HSE06 gives C2H10MgN8O4 in #14 a computed band gap of 6.70 eV.